Simulation summary

According to BEEF-vdW, Sn2P2Te5 (P-3m1, trigonal) (lattice fixed to that of Ge2P2Te5) (remark: doubtful: the gap is so narrow that the bands may be crossed or inverted) has a computed minimum direct band gap of 0.168 eV.
According to DFT-LDA, hcp Sr (P63/mmc) has a speed of sound (longitudinal, polycrystalline) of 2.682 km s⁻¹, an isotropic aggregate VS of 1.436 km s⁻¹ and an elastic-constant Debye temperature TD of 130.7 K. When Sr (Fm-3m) is measured, the longitudinal speed of sound is 2.7 km/s, the transverse speed of sound is 1520 m/s and the Debye temperature is 147 K (0 K, calorimetric).
According to DFT (PBEsol), ordered HgS0.25Se0.5Te0.25 (Cmmm, orthorhombic) has a bulk modulus of 71 GPa.
According to DSH, ordered MgS0.25Se0.75 (Pm-3m, cubic) has a computed minimum direct band gap of 3.086 eV.
At the DFT (PBEsol) level, ordered Mg0.5Hg0.5Te (Pmn2_1, orthorhombic) (pressure: 3 GPa) shows a volume per atom of 31.7 Å³/atom.
At the r2SCAN meta-GGA level, ordered Mg0.75Zn0.25S (R-3m, rhombohedral) (lattice fixed to that of Mg3ZnSe4) shows a computed minimum direct band gap of 2.356 eV.
According to optB88-vdW, PtCoSi2 (P2_1, monoclinic) has a DOS near EF (about ±0.2 eV) of 0.387 states/eV per atom.
At the SCAN+rVV10 level, Cu2VS4 (P-42m, tetragonal) shows a volume per atom of 20.2 Å³/atom.
According to DFT (PBEsol), KMgCuS2 (P2/c, monoclinic) (pressure: 4.5 GPa) has a volume per atom of 19.8 Å³/atom.
At the HSE06 hybrid DFT level, K2InCl5 (C2, monoclinic) (remark: without LO-TO splitting) shows a highest Γ-point phonon frequency of 295 cm⁻¹.
According to r2SCAN+SOC, GeSi8C (R3m, rhombohedral) (lattice fixed to that of SnSi8C) has a DOS near EF (about ±0.2 eV) of 0.036 states/eV per atom.
At the PET-MAD-S 1.6 (machine-learned potential) level, ordered Sn0.25Si0.125Ge0.625 (Cm, monoclinic) shows a lowest optical phonon frequency at Γ (imaginary shown as negative) of 50.28 cm⁻¹.
According to SG4, V2ZnN (P6_3/mmc, hexagonal) has a volume per atom of 11.4 Å³/atom.
At the TM level, In4NP3 (Cm, monoclinic) (lattice fixed to that of In4NAs3) shows a computed E_gap of 0.00 eV.
At the GFN1-xTB (tight binding) level, ordered Ga0.625Al0.375P (P3m1, trigonal) shows a G_VRH of 37.36 GPa, a Young's modulus E in the Hill approximation of 94.92 GPa, an elastic modulus C11 of 123.6 GPa, an elastic modulus C12 of 47.23 GPa, an elastic modulus C13 of 33.21 GPa and an elastic modulus C33 of 145.3 GPa.
At the HSE06 hybrid DFT level, CaMgS2 (P4/mmm, tetragonal) shows a me* of 0.33 m₀.